Within transition-state theory on optB88-vdW//r²SCAN+rVV10, MoCl5 adsorbed on a full inhibitor layer of C6H6 (bound by C6H6 → C6H5* + ½ H2; 2.6 per nm²) on clean Mo(110) (1.54 nm² cell) (remark: not checked against measurements; the adsorbed precursor is ionized, so this holds only at about one per cell; with estimated vibrations) is found to have an Arrhenius activation energy E_a,des for desorption of the intact molecule, T = 400 °C of 1.53 eV, a log10 k_des (k_des in s⁻¹) for desorption of the intact molecule at 250 °C of 2.1, a log10 k_des (k_des in s⁻¹) for desorption of the intact molecule at 400 °C of 5.4 and a log10 k_des (k_des in s⁻¹) for desorption of the intact molecule at 550 °C of 7.5.
Within transition-state theory on ωB97M-V//r²SCAN+rVV10, tetraisopropoxohafnium adsorbed on a full inhibitor layer of acetic acid (bound by AcOH + OH* → C2H3O2* + H2O; 3.4 per nm²) on amorphous SiO2 with 4.1 OH per nm² (1.45 nm² cell) (remark: not checked against measurements; one patch of a glass that a learned potential made; the slab has a lower form; with estimated vibrations) is found to have an Arrhenius activation energy E_a,des for desorption of the intact molecule, T = 250 °C of 1.78 eV, a log10 k_des (k_des in s⁻¹) for desorption of the intact molecule at 150 °C of 1.9, a log10 k_des (k_des in s⁻¹) for desorption of the intact molecule at 250 °C of 5.9 and a log10 k_des (k_des in s⁻¹) for desorption of the intact molecule at 350 °C of 8.7.
(2,4-dimethylpentadienyl)(ethylcyclopentadienyl)ruthenium adsorbed on amorphous HfO2 with 6.7 OH per nm² (1.19 nm² cell) was studied in transition-state theory on HSE06-D3(BJ)//r²SCAN+rVV10 (remark: not checked against measurements; one patch of a glass that a learned potential made), where its Arrhenius activation energy E_a,des for desorption of the intact molecule, T = 250 °C equals 1.51 eV, its log10 k_des (k_des in s⁻¹) for desorption of the intact molecule at 150 °C equals 0.0, its log10 k_des (k_des in s⁻¹) for desorption of the intact molecule at 250 °C equals 3.5, its log10 k_des (k_des in s⁻¹) for desorption of the intact molecule at 350 °C equals 5.8 and its log10 k_des (k_des in s⁻¹) for desorption of the intact molecule at 450 °C equals 7.5.
Bis(ethylcyclopentadienyl)ruthenium adsorbed on a full inhibitor layer of pyridine (bound by pyridine → C5H4N* + ½ H2; 4.7 per nm²) on clean W(110) (1.48 nm² cell) was studied in transition-state theory on optB88-vdW//r²SCAN+rVV10 (remark: not checked against measurements; with estimated vibrations), where its Arrhenius activation energy E_a,des for desorption of the intact molecule, T = 250 °C equals 0.78 eV, its log10 k_des (k_des in s⁻¹) for desorption of the intact molecule at 150 °C equals 8.9, its log10 k_des (k_des in s⁻¹) for desorption of the intact molecule at 250 °C equals 10.7 and its log10 k_des (k_des in s⁻¹) for desorption of the intact molecule at 350 °C equals 11.9.
HfCl4 adsorbed on a full inhibitor layer of butanal (bound by butanal → C4H7O* + ½ H2; 3.8 per nm²), less one molecule per cell, on clean Ru(0001) (1.57 nm² cell) was studied in transition-state theory on r²SCAN+rVV10 (remark: not checked against measurements; the inhibitors move aside, over an unknown barrier; with estimated vibrations), where its Arrhenius activation energy E_a,des for desorption of the intact molecule, T = 250 °C equals 2.52 eV, its log10(ν_des / s⁻¹) for desorption of the intact molecule at 250 °C equals 17.6, its log10 k_des (k_des in s⁻¹) for desorption of the intact molecule at 150 °C equals -12.4, its log10 k_des (k_des in s⁻¹) for desorption of the intact molecule at 250 °C equals -6.7 and its log10 k_des (k_des in s⁻¹) for desorption of the intact molecule at 350 °C equals -2.8.
MoO2Cl2 adsorbed on a full inhibitor layer of butanoic acid (bound by nPrCOOH + NH2* → C4H7O2* + NH3; 4.3 per nm²), less one molecule per cell, on a-Si3N4 with 4.3 NH2/nm² and 4.3 NH/nm² (1.16 nm² cell) was studied in transition-state theory on ωB97M-V//r²SCAN+rVV10 (remark: not checked against measurements; one patch of a glass that a learned potential made; the slab has a lower form; with estimated vibrations), where its Arrhenius activation energy E_a,des for desorption of the intact molecule, T = 400 °C equals 0.89 eV, its log10 k_des (k_des in s⁻¹) for desorption of the intact molecule at 250 °C equals 9.2, its log10 k_des (k_des in s⁻¹) for desorption of the intact molecule at 400 °C equals 11.2 and its log10 k_des (k_des in s⁻¹) for desorption of the intact molecule at 550 °C equals 12.4.
W(CO)6 adsorbed on amorphous Al2O3 surface bearing 7.2 OH groups per nm² (1.11 nm² cell) was studied in transition-state theory on optB88-vdW//r²SCAN+rVV10 (remark: not checked against measurements; includes a surface proton's move; one patch of a glass that a learned potential made; the slab has a lower form), where its Arrhenius activation energy E_a,des for desorption of the intact molecule, T = 250 °C equals 0.74 eV, its log10 k_des (k_des in s⁻¹) for desorption of the intact molecule at 150 °C equals 8.4, its log10 k_des (k_des in s⁻¹) for desorption of the intact molecule at 250 °C equals 10.1, its log10 k_des (k_des in s⁻¹) for desorption of the intact molecule at 350 °C equals 11.3 and its log10 k_des (k_des in s⁻¹) for desorption of the intact molecule at 450 °C equals 12.1.
Within transition-state theory on optB88-vdW//r²SCAN+rVV10, tetrakis(dimethylamido)zirconium adsorbed on a full inhibitor layer of bis(dimethylamino)dimethylsilane (bound by SiMe2(NMe2)2 → SiC4H12N* + C2H6N*; 1.1 per nm²) on clean TiN(100) (1.78 nm² cell) (remark: not checked against measurements; with estimated vibrations) is found to have an Arrhenius activation energy E_a,des for desorption of the intact molecule, T = 250 °C of 0.90 eV, a log10 k_des (k_des in s⁻¹) for desorption of the intact molecule at 150 °C of 8.2, a log10 k_des (k_des in s⁻¹) for desorption of the intact molecule at 250 °C of 10.3 and a log10 k_des (k_des in s⁻¹) for desorption of the intact molecule at 350 °C of 11.7.